r2SCAN predicts that Tc₅ZnGa₃Si₆ in Cc has a density ρ of 7.77 g/cm3, an energy relative to competing phases of 62 meV/atom and a cohesion energy of 5.05 eV per atom.

r2SCAN predicts that Sr₆Si₂NH in C2/m has a density ρ of 3.66 g/cm3, an energy relative to competing phases of 10 meV/atom and a cohesion energy of 3.32 eV per atom.

PBE gives YPd in Pm-3m a density ρ of 7.46 g/cm3, an energy relative to competing phases of 33 meV/atom, a cohesion energy of 4.83 eV per atom and a DOS at the Fermi level of 0.62 per eV per atom.

r2SCAN gives La6UO12 in R-3 a density ρ of 6.62 g/cm3, an energy relative to competing phases of -54 meV/atom and a cohesion energy of 7.06 eV per atom.

PBE predicts that LiSr2Sn3 in Pmmn has a density ρ of 4.91 g/cm3, an energy relative to competing phases of 2 meV/atom, a cohesion energy of 2.96 eV per atom and a DOS at the Fermi level of 0.34 per eV per atom.

r2SCAN predicts that Mg₂PtAl in P6₃/mmc has a density ρ of 6.35 g/cm3, an energy relative to competing phases of -65 meV/atom, a cohesion energy of 3.93 eV per atom and a DOS at the Fermi level of 0.27 per eV per atom.

r2SCAN+rVV10 gives CrSeI in P4₂/mmc a density ρ of 5.49 g/cm3 and a cohesion energy of 3.35 eV per atom.

r2SCAN+rVV10 predicts that YGaBr in P3̄m1 has a density ρ of 5.14 g/cm3, an energy relative to competing phases of -45 meV/atom, a cohesion energy of 4.38 eV per atom and a DOS at the Fermi level of 0.18 per eV per atom.